Simulation summary

Compound; System; Method; Remark; Result
clean (10-10) surface of β-Si3N4; Si atom (bonded to 2 H and 2 Cl) of intact adsorbed SiH2Cl2, surface coverage 0.76 nm⁻²; r2SCAN ΔSCF on r2SCAN+rVV10 geometries; "its lab check passed, but had no case like this; at best metastable, as a reacted form is lower"; "Si 2p3/2 core-level binding energy (CLBE, from the surface's pre-adsorption vacuum level, aligned to one measured peak) 108.43 eV; Si 2p3/2 BE shift from the substrate signal 1.04 eV; ΔBE_initial(Si 2p3/2) vs. substrate peak 0.89 eV; final-state contribution to the Si 2p3/2 core-level shift relative to the substrate peak 0.15 eV"
dehydrated a-SiO2 surface carrying free OH groups (1.4 per nm²) alongside strained, exposed Si atoms; "surface Si atom (bonded to 4 O, and to N of the adsorbate; 1.5 Å below the adsorbate-free surface's top heavy atom) beside intact adsorbed SiH2(NEt2)2, surface coverage 0.69 nm⁻²"; HSE06 ΔSCF on r2SCAN+rVV10 geometries; "its lab check passed, but had no case like this; one small patch, and a learned potential made the glass; the surface is metastable, as it has a lower form; at best metastable, as a reacted form is lower"; "Si 2p3/2 core-level binding energy (CLBE, from the surface's pre-adsorption vacuum level, aligned to one measured peak) 109.10 eV; Si 2p3/2 BE shift from the substrate signal 0.25 eV"
clean NiSi(010) surface (indexed in Pnma with b as the shortest axis); "surface Si atom (bonded to 4 Ni and Si, and to Cl of the adsorbate; level with the adsorbate-free surface's top heavy atom) beside intact adsorbed GaCl3, surface coverage 0.89 nm⁻²"; PBEsol ΔSCF on r2SCAN+rVV10 geometries; "its lab check passed, but had no case like this; the thin slab distorts; the surface is metastable, as it has a lower form; partly dissociated, with a bond stretched by over 18%; at best metastable, as a reacted form is lower"; "Si 2p3/2 core-level binding energy relative to E_F (calibrated against one experimental peak) 100.11 eV; Si 2p3/2 BE shift from the substrate signal 0.34 eV"
Si(100)-(2×1) with two F atoms per dimer, one at each end; "surface Si atom (bonded to 3 Si, and to N of the adsorbate; 1.4 Å below the adsorbate-free surface's top heavy atom) beside reacted Ti(NMe2)4 (split into C6H18FN3Ti (with F from the slab, with no bond to the surface) and C2H6N (on Si)), surface coverage 0.85 nm⁻²"; PBEsol ΔSCF on r2SCAN+rVV10 geometries; "its lab check passed, but had no case like this; other products may be lower"; "Si 2p3/2 core-level binding energy (CLBE, from the surface's pre-adsorption vacuum level, aligned to one measured peak) 106.10 eV; Si 2p3/2 BE shift from the substrate signal 0.47 eV"